First-principles data

Crystal & Case & Theory & Bader charge of the reacting Zn atom at the transition state [e] & Bader charge of the reacting O atom at the transition state [e] & Bader charge of the reacting P atom at the transition state [e] & Bader charge of the reacting F atom at the transition state [e] \\
\hline
pristine wurtzite ZnO(10-10) & ligand transfer O* + PF5 → O-PF4* + F*, which hands F to a top Zn atom (originally bonded to 3 O), in-plane supercell area: 1.34 nm2 & r2SCAN+rVV10 & 1.32 & -1.47 & 3.94 & -0.75 \\